We ran r2SCAN+U and HSE06 on LaCr3(BO3)4 (space group R32) and found that its total (electronic + ionic) dielectric constant is 13.4.
We ran r2SCAN and HSE06 on orthorhombic NaEuGeO4 (space group Pnma, no. 62) and found that its total (electronic + ionic) dielectric constant is 9.2.
When monoclinic BiInAl2S6 (space group C2/c, no. 15) is calculated with r²SCAN, the total (electronic + ionic) dielectric constant is 16.2.
When Sr6TeSe2S3 (space group C2/m) is calculated with r2SCAN and r2SCAN+rVV10, the total (electronic + ionic) dielectric constant is 10.6.
When K4Au6S5 (space group P-62c) is calculated with r2SCAN and r2SCAN+rVV10, the total (electronic + ionic) dielectric constant is 7.5.
When hexagonal Na6MnTe4 (space group P63mc, no. 186) is calculated with r2SCAN+rVV10 and HSE06, the total (electronic + ionic) dielectric constant is 8.8.
When NbOF3 (space group P212121) is calculated with r²SCAN, the total (electronic + ionic) dielectric constant is 10.7.
When cubic Ba2TbSbO6 (space group Fm-3m, no. 225) is calculated with r²SCAN (remark: has imaginary modes), the total (electronic + ionic) dielectric constant is 22.7.
We ran r2SCAN and HSE06 on triclinic Ba3NbO6 (space group P1, no. 1) and found that its total (electronic + ionic) dielectric constant is 21.6.
When hexagonal Sm3CuSiS7 (space group P63, no. 173) is calculated with r²SCAN, the total (electronic + ionic) dielectric constant is 14.7.
We ran r2SCAN and r2SCAN+rVV10 on tetragonal In2SbP (space group I-42d, no. 122) and found that its total (electronic + ionic) dielectric constant is 15.1.
When monoclinic Sr2AlGeP (space group P21/m, no. 11) is calculated with r2SCAN and r2SCAN+rVV10, the total (electronic + ionic) dielectric constant is 19.6.